W2Mo4RuIr (space group Pmmm)
functional: optB88-vdW
density of states within about 0.4 eV of the Fermi level: 1.083 states/eV per atom

CuGe₃As₄ (space group Pmn2₁), point defect Ga(As) (site 1 of 3), 1/16 substitution
functional: vdW-DF2
density of states within about 0.4 eV of the Fermi level: 0.303 states/eV per atom

Nb₄AlC₃ (space group P6₃/mmc), point defect Li(Nb) (3-fold site), doped with 12.5% lithium
functional: BLYP
density of states within about 0.4 eV of the Fermi level: 0.319 states/eV per atom

copper molybdate-III (space group P1̄), point defect Sb(Cu), 1/4 substitution
functional: PBEsol
remark: not the ground state
density of states within about 0.4 eV of the Fermi level: 0.301 states/eV per atom
net spin moment of the cell: 0.000 μB
largest spin moment on one atom: 0.000 μB

Zr₂Co₃Si₅ (space group C2/c)
functional: WC
density of states within about 0.4 eV of the Fermi level: 0.366 states/eV per atom
spin polarisation near the Fermi level: -0.99 %
largest spin moment on one atom: 0.172 μB

CuPtSb (space group F4̄3m), neutral point defect Va(Cu), 24-atom host supercell
functional: HSE06
density of states within about 0.4 eV of the Fermi level: 0.404 states/eV per atom

Ca4Ni (space group R-3m), Co substituting for Ni, 1 in 7
functional: HSE12s
density of states within about 0.4 eV of the Fermi level: 0.616 states/eV per atom

TiAuAl₂ (space group P4/mmm), point defect Zr(Ti), doped with 12.5% zirconium
functional: rev-vdW-DF2
density of states within about 0.4 eV of the Fermi level: 0.470 states/eV per atom

Ti5Mo3N4 (space group Pmm2), neutral Ti vacancy (site 2 of 5), 24-atom cell
functional: r2SCAN
density of states within about 0.4 eV of the Fermi level: 0.586 states/eV per atom

ZrVSe4 (space group P2/m), As substituting for Se (next to 1 V and 2 Zr), 25% As
functional: r2SCAN
density of states within about 0.4 eV of the Fermi level: 0.483 states/eV per atom
spin polarisation near the Fermi level: 44.88 %
net spin moment of the cell: 0.606 μB
largest spin moment on one atom: 0.983 μB

BaRh₂Zn₂ (space group I4/mmm)
functional: PBEsol
density of states within about 0.4 eV of the Fermi level: 0.593 states/eV per atom

Cr3Si-type V₃Pt, point defect Cr(Pt), 1/8 substitution
functional: vdW-DF2
density of states within about 0.4 eV of the Fermi level: 1.252 states/eV per atom

Ca₅In (space group P4/mmm), neutral point defect Va(Ca) (site 3 of 3), 24-atom host supercell
functional: HSE06
density of states within about 0.4 eV of the Fermi level: 0.753 states/eV per atom

ordered Hf₀.₅Ti₀.₅WSi₂ (space group Pm), point defect Sb(Si) (site 1 of 4), 1/16 substitution
functional: BEEF-vdW
density of states within about 0.4 eV of the Fermi level: 0.424 states/eV per atom

Sc3RhIn3Sn2 (space group P31m), neutral Rh-on-Sc antisite, 27-atom cell
functional: HSE06
density of states within about 0.4 eV of the Fermi level: 0.271 states/eV per atom

Ag7Cu2In3 (space group Pm)
functional: r2SCAN
density of states within about 0.4 eV of the Fermi level: 0.282 states/eV per atom